First-principles data

Q: What does GGA-PBEsol give for Fe4 Hf1 Sc1 in F-43m, No. 216?
A: The density of states within about 0.2 eV of the Fermi level is 0.771 states/eV per atom, the spin polarisation near the Fermi level is 21.25 % and the largest spin moment on one atom is 1.721 μB.